At the r2SCAN level, BaMg3Au2 (P6/mmm) shows a nearest neighbours (Mg–Au) of 2.84 Å and a nearest neighbours (Ba–Au) of 3.46 Å.
According to r2SCAN+rVV10 shifted to the HSE06 gap, Rb2Cu2PaSe4 (C2/m) has a refractive index at 589 nm (perpendicular to the ab plane) of 2.38, a refractive index at 589 nm (along b) of 2.62 and a refractive index at 589 nm (along a) of 2.69.
At the r2SCAN level, La₂ZnHfO₆ (R3̄) shows a density of 7.77 g/cm³.
At the r2SCAN level, YCo₂ZnGe₂ (P3̄m1) shows an electrons per atom (filled shells, Y 4d) of 2.2, a band centre from the Fermi level (filled shells, Y 4d) of -2.64 eV, an electrons per atom (filled shells, Co 3d) of 8.1, a band centre from the Fermi level (filled shells, Co 3d) of -1.84 eV, an electrons per atom (filled shells, Zn 3d) of 9.9 and a band centre from the Fermi level (filled shells, Zn 3d) of -7.76 eV.
According to r2SCAN, LiPdIrF6 (P-31c) has a Neel temperature of 75 K, a mean field temperature of 90 K, a Curie Weiss temperature of -58 K, a magnon bandwidth of 25 meV, a fastest magnon speed of 14 km/s and a slowest magnon speed of 11 km/s.
According to r2SCAN, Pt₂Cu₅Au₂ (C2/m) has a mean Bader basin volume (Pt) of 17.3 Å³, a mean Bader basin volume (Cu) of 11.2 Å³ and a mean Bader basin volume (Au) of 17.8 Å³.
At the r2SCAN level, Hf2WGa2 (P4/mbm) shows a formation energy of -0.4 eV per atom.
At the r2SCAN level, HfZrAu (P4/mmm) shows a bulk modulus of 135 GPa.